Simulation summary

RuOs2P12 (P-1, #2) / PBEsol (remark: doubtful) / direction-averaged hole mass mh (harmonic mean): 0.525 m_e
Mg3YScCo2 (C2/m) / HSEsol+SOC / calculated energy band gap: 0.0 eV
Zr2PtGe2 (P4/mbm), (100) surface, 6.5 Å film / r²SCAN+SOC (remark: doubtful: it includes the strain energy of another functional's geometry) / surface energy: 1.6 J m-2
Cd4Hg3SeTe6 (P1, #1), neutral Te vacancy (VTe) (site 1 of 6), 28-atom supercell, elemental reference states / PBEsol / E_f: 1.8 eV
AuZn2Ga (P4/mmm, #123) / PBEsol / bulk modulus K: 100 GPa
HfTa5Mo6 (Immm, #71) / PET-MAD-S 1.6 (machine-learned potential) / cell volume per atom: 17 Å3/atom
YAlSn2 (P4/mmm, #123), neutral H in an interstitial position (H_i), periodic cell with 32 atoms / HSE06 / density of states N(E) averaged over approximately EF ± 0.4 eV: 0.376 states/eV per atom
ordered Hf0.5Zr0.5N (P321, #150) / PBEsol / density of states N(E) averaged over approximately EF ± 0.4 eV: 0.549 states/eV per atom / mixing energy relative to ZrN and HfN in the P-62m structure: 1.918 meV per atom
BeAg2SnTe4 (I-42m, #121), Cu substitutional on Ag (CuAg), 1 in every 8 substituted / r²SCAN / substitutional energy: 0.0 eV
Fe15Si (Pm-3m, #221), neutral Fe vacancy (VFe) (site 4 of 4), periodic cell with 32 atoms / PBEsol / density of states N(E) averaged over approximately EF ± 0.4 eV: 1.001 states/eV per atom / spin polarization around the Fermi energy: 20.17 % / net spin magnetisation per cell: 58.55 μB / maximum local spin moment: 2.423 μB
ordered Cd0.6Zn0.4S0.4Te0.6 (Cm, #8), neutral antisite S on the Te sublattice (STe) (next to 4 Cd), periodic cell with 30 atoms / HSE06 / calculated max. energy gap near EF: 1.042 eV / calculated electronic gap between occupied and empty levels: 1.042 eV
CaIn2Ir4Ge4 (I-42m, #121), (001)-oriented surface, 13.1 Å thick layer / r²SCAN+D3(BJ) / electron work function: 5.0 eV